Sr-Pb compound SrPb2 (#11), with the lattice vectors of SrSb2 | PBEsol | density of states within about 0.4 eV of the Fermi level 0.647 states/eV per atom
Li7Mn5O12 (lithium manganese oxide) (#10), biaxially strained by -2% in the (100) plane | OFR2 | density of states within about 0.4 eV of the Fermi level 0.224 states/eV per atom | spin polarisation near the Fermi level -99.59 % | largest spin moment on one atom 2.308 μB
Y5S6 (C2/m) | PBEsol | density of states within about 0.4 eV of the Fermi level 0.345 states/eV per atom
Ag4SiCO6 (#6) | WC | density of states within about 0.4 eV of the Fermi level 0.122 states/eV per atom